{"compound": "antipolar orthorhombic (Pbca) ZrO2 with Ce on 6.25% of the cation sites, with the dopants filling adjacent cation planes in turn, normal to the polar phase's c axis", "system": "stress-free, Zr30Ce2O64 cell", "method": "r2SCAN+rVV10", "remark": "not checked against measurements", "energy relative to the polar orthorhombic Pca2_1 phase [meV per formula unit]": -11.1}
{"compound": "P21/c ZrO2 with 3.12% of the cations replaced by Y and 3.12% by Nb", "system": "fully relaxed Zr30YNbO64 supercell, one special quasi-random structure", "method": "r²SCAN", "remark": "not checked against measurements", "energy relative to the polar orthorhombic Pca2_1 phase [meV per formula unit]": -46.9}